Simulation summary

r2SCAN+rVV10 predicts that LiIBr5 in P-1 has an avg. Bader vol. (Li) of 4.2 Å³, an avg. Bader vol. (I) of 31.1 Å³ and an avg. Bader vol. (Br) of 36.7 Å³.
r2SCAN gives CsAuNH3 in C2/c an avg. Bader vol. (Cs) of 36.9 Å³, an avg. Bader vol. (Au) of 39.1 Å³, an avg. Bader vol. (N) of 18.9 Å³ and an avg. Bader vol. (H) of 4.2 Å³.
r2SCAN predicts that Ca3Zn3Al in Cmcm has an avg. Bader vol. (Ca) of 16.1 Å³, an avg. Bader vol. (Zn) of 30.3 Å³ and an avg. Bader vol. (Al) of 27.1 Å³.
r2SCAN predicts that ScRbO2 in R-3m has an avg. Bader vol. (Rb) of 20.5 Å³, an avg. Bader vol. (Sc) of 8.7 Å³ and an avg. Bader vol. (O) of 14.7 Å³.
r2SCAN gives Hf2PdZn in P4/mmm an avg. Bader vol. (Hf) of 15.4 Å³, an avg. Bader vol. (Pd) of 22.1 Å³ and an avg. Bader vol. (Zn) of 18.6 Å³.
r2SCAN gives Pd6FeZr in P4/mmm an avg. Bader vol. (Zr) of 12.3 Å³, an avg. Bader vol. (Fe) of 11.2 Å³ and an avg. Bader vol. (Pd) of 16.4 Å³.
r2SCAN+U gives CrLi4AsO6 in C2 an avg. Bader vol. (Li) of 2.9 Å³, an avg. Bader vol. (Cr) of 7.5 Å³, an avg. Bader vol. (As) of 5.9 Å³ and an avg. Bader vol. (O) of 12.8 Å³.
r2SCAN+rVV10 gives Cs2RbAlAs2 in Ibam an avg. Bader vol. (Cs) of 41.9 Å³, an avg. Bader vol. (Rb) of 27.2 Å³, an avg. Bader vol. (Al) of 8.6 Å³ and an avg. Bader vol. (As) of 45.5 Å³.
r2SCAN predicts that AgPd4La2Si3 in P-4m2 has an avg. Bader vol. (La) of 21.1 Å³, an avg. Bader vol. (Pd) of 20.4 Å³, an avg. Bader vol. (Ag) of 18.0 Å³ and an avg. Bader vol. (Si) of 16.2 Å³.
r2SCAN predicts that ScBi2Ba3O9 in P-3m1 has an avg. Bader vol. (Ba) of 23.2 Å³, an avg. Bader vol. (Bi) of 12.9 Å³, an avg. Bader vol. (Sc) of 8.3 Å³ and an avg. Bader vol. (O) of 14.1 Å³.
r2SCAN+rVV10 gives C28H20N6 in P-1 an avg. Bader vol. (C) of 9.9 Å³, an avg. Bader vol. (H) of 6.3 Å³ and an avg. Bader vol. (N) of 22.0 Å³.
r2SCAN+rVV10 predicts that CuCeCaSe3 in Cmcm has an avg. Bader vol. (Ca) of 14.6 Å³, an avg. Bader vol. (Ce) of 20.4 Å³, an avg. Bader vol. (Cu) of 14.7 Å³ and an avg. Bader vol. (Se) of 32.2 Å³.
r2SCAN gives ordered Hf1.5Zr0.5Ni in Cmcm an avg. Bader vol. (Hf) of 18.0 Å³, an avg. Bader vol. (Zr) of 17.6 Å³ and an avg. Bader vol. (Ni) of 17.8 Å³.
r2SCAN gives Ni4Ca2Ge3P in P4mm an avg. Bader vol. (Ca) of 12.9 Å³, an avg. Bader vol. (Ni) of 13.9 Å³, an avg. Bader vol. (Ge) of 19.2 Å³ and an avg. Bader vol. (P) of 19.0 Å³.
r2SCAN gives Sc4Pt2CuAu in R-3m an avg. Bader vol. (Sc) of 10.6 Å³, an avg. Bader vol. (Pt) of 28.1 Å³, an avg. Bader vol. (Cu) of 19.0 Å³ and an avg. Bader vol. (Au) of 25.9 Å³.
r2SCAN predicts that La2MgPdO6 in P21/c has an avg. Bader vol. (La) of 17.6 Å³, an avg. Bader vol. (Mg) of 4.4 Å³, an avg. Bader vol. (Pd) of 10.4 Å³ and an avg. Bader vol. (O) of 12.3 Å³.
r2SCAN+U+rVV10 predicts that AuFe2Cl6 in C2 has an avg. Bader vol. (Fe) of 12.4 Å³, an avg. Bader vol. (Au) of 25.7 Å³ and an avg. Bader vol. (Cl) of 30.1 Å³.
r2SCAN+rVV10 gives Sn5SrSe6 in C2/m an avg. Bader vol. (Sr) of 19.1 Å³, an avg. Bader vol. (Sn) of 24.0 Å³ and an avg. Bader vol. (Se) of 32.1 Å³.
r2SCAN+rVV10 predicts that CaSr2GeN in P4/mmm has an avg. Bader vol. (Sr) of 20.2 Å³, an avg. Bader vol. (Ca) of 15.4 Å³, an avg. Bader vol. (Ge) of 50.6 Å³ and an avg. Bader vol. (N) of 20.0 Å³.
r2SCAN gives LaNbRh2Bi2 in Pmn21 an avg. Bader vol. (La) of 22.5 Å³, an avg. Bader vol. (Nb) of 16.7 Å³, an avg. Bader vol. (Rh) of 22.3 Å³ and an avg. Bader vol. (Bi) of 29.3 Å³.
r2SCAN predicts that MgAl2S4 in I-4 has an avg. Bader vol. (Mg) of 6.5 Å³, an avg. Bader vol. (Al) of 5.2 Å³ and an avg. Bader vol. (S) of 34.5 Å³.
r2SCAN predicts that Co2MgB2 in Fddd has an avg. Bader vol. (Mg) of 5.8 Å³, an avg. Bader vol. (Co) of 13.3 Å³ and an avg. Bader vol. (B) of 10.7 Å³.
r2SCAN predicts that Ga7Cu5Mg in Imm2 has an avg. Bader vol. (Mg) of 6.6 Å³, an avg. Bader vol. (Cu) of 13.5 Å³ and an avg. Bader vol. (Ga) of 16.4 Å³.
r2SCAN gives niobium arsenide in Pnma an avg. Bader vol. (Nb) of 14.8 Å³ and an avg. Bader vol. (As) of 21.3 Å³.
r2SCAN+U gives Ra3Fe2O6 in I4/mmm an avg. Bader vol. (Ra) of 26.3 Å³, an avg. Bader vol. (Fe) of 9.6 Å³ and an avg. Bader vol. (O) of 14.2 Å³.
r2SCAN predicts that PdRh4Ti5 in Pmmm has an avg. Bader vol. (Ti) of 9.9 Å³, an avg. Bader vol. (Rh) of 19.8 Å³ and an avg. Bader vol. (Pd) of 20.6 Å³.
r2SCAN gives Ga5Pt2Ti4 in P2/m an avg. Bader vol. (Ti) of 10.9 Å³, an avg. Bader vol. (Pt) of 20.5 Å³ and an avg. Bader vol. (Ga) of 17.8 Å³.
r2SCAN+rVV10 predicts that C15H15CuN2O6P in P-1 has an avg. Bader vol. (N) of 13.1 Å³, an avg. Bader vol. (H) of 5.4 Å³, an avg. Bader vol. (Cu) of 10.4 Å³, an avg. Bader vol. (C) of 9.8 Å³, an avg. Bader vol. (P) of 3.4 Å³ and an avg. Bader vol. (O) of 17.1 Å³.
r2SCAN+U+rVV10 predicts that FeAgBrCl3 in P1 has an avg. Bader vol. (Ag) of 23.2 Å³, an avg. Bader vol. (Fe) of 11.5 Å³, an avg. Bader vol. (Br) of 36.1 Å³ and an avg. Bader vol. (Cl) of 31.4 Å³.
r2SCAN predicts that Sc6CS5 in C2/m has an avg. Bader vol. (Sc) of 10.5 Å³, an avg. Bader vol. (C) of 18.9 Å³ and an avg. Bader vol. (S) of 24.4 Å³.
r2SCAN predicts that GaCo in P21 has an avg. Bader vol. (Co) of 12.3 Å³ and an avg. Bader vol. (Ga) of 12.4 Å³.
r2SCAN predicts that AlIn2Ag4Sr in R-3m has an avg. Bader vol. (Sr) of 21.2 Å³, an avg. Bader vol. (Ag) of 24.1 Å³, an avg. Bader vol. (In) of 24.6 Å³ and an avg. Bader vol. (Al) of 11.6 Å³.